Task: estimate the r2SCAN result for the Si self-interstitial next to substitutional Sb in diamond cubic elemental silicon (Fd$\bar{3}$m, No. 227) (net spin 0 μB at charge +1 and 1 μB at charge 0, in a metastable form at charge +1 and 0) (remark: such barriers missed their lab check, and real ones can be far lower).
Answer: non-radiative electron-capture barrier by Marcus theory, starting from charge state +1 0.05 eV and Marcus barrier height for hole trapping at the defect with charge 0 1.26 eV

Task: estimate the DD-r2SCAN result for a H interstitial defect next to Ta replacing Hf in ordered Hf$_{0.5}$Zr$_{0.5}$O$_{2}$ (Pc, No. 7) (net spin 0 μB at charge -2 and 1 μB at charge -3) (remark: such barriers missed their lab check, and real ones can be far lower).
Answer: non-radiative electron-capture barrier by Marcus theory, starting from charge state -2 0.00 eV